reconstructed hydroxylated hexagonal La2O3(0001) with OH groups after adsorption of 3.3 HCl/nm² (1.20 nm² cell) was studied in r2SCAN+rVV10 (remark: a rebuilt layer, which a real surface needn't reach; from a provisional projection), where its mean Cl-La ICOHP for added chlorine bonded to 2 La equals -2.48 eV and its average covalent bond order ICOBI between Cl and La for newly added Cl bonded to 2 La equals 0.41.